Simulation summary

crystal  case  method  remark  result
an adlayer of atomic Br on Al-terminated D023-ZrAl3(110)  1.47 nm² cell  RPBE//rev-vdW-DF2  not checked against measurements  adlayer formation energy per adsorbate at 9.5/nm², with gas-phase Br2 as the reference state -1.27 eV; adlayer formation energy per adsorbate at 10.2/nm², with gas-phase Br2 as the reference state -1.18 eV
an adlayer of CHC on Al/Cu-terminated η2-CuAl(001) (axes b < c < a)  1.23 nm² cell  RPBE//rev-vdW-DF2  not checked against measurements; the surface itself rearranges  ΔEf per adsorbate at 4.1 nm^-2 vs. CH4(g) and H2(g), mean 4.22 eV; ΔEf per adsorbate at 5.7 nm^-2 vs. CH4(g) and H2(g), mean 4.27 eV; ΔEf per adsorbate at 8.1 nm^-2 vs. CH4(g) and H2(g), mean 4.39 eV; ΔEf per adsorbate at 9.7 nm^-2 vs. CH4(g) and H2(g), mean 4.49 eV; ΔEf per adsorbate at 10.6 nm^-2 vs. CH4(g) and H2(g), mean 4.55 eV
CHC/θ-CuAl2(101) (Al/Cu-terminated)  1.41 nm² cell  optB88-vdW//rev-vdW-DF2  not checked against measurements; the surface itself rearranges; lies above a mixture of thinner and denser layers in rev-vdW-DF2  ΔEf per adsorbate at 7.1 nm^-2 vs. CH4(g) and H2(g), mean 3.38 eV; ΔEf per adsorbate at 9.9 nm^-2 vs. CH4(g) and H2(g), mean 3.59 eV
adlayer of RhCp on Rh(100)  1.82 nm² cell  r2SCAN+rVV10//rev-vdW-DF2  not checked against measurements; at best metastable in rev-vdW-DF2  average formation energy per adsorbate with respect to solid Rh, CH4 gas and H2 gas, 4.4 adsorbates/nm² 5.39 eV